[r2SCAN+rVV10] (101) surface of α-cristobalite SiO₂ with a single-silanol density of 4.9 nm⁻², etch step H(g) → H (on the site's own Si), with the surface's Si-C parted (the first reaction of H• near the Si-O back bond of (*CH2)2(*O)SiF; CH2 in place of two of the site's O neighbours), in-plane cell area of 1.63 nm² (remark: charges from the smooth valence density): Bader charge of the reacting Si atom at the transition state = 2.96 e, Bader charge of the reacting H atom at the transition state = -0.27 e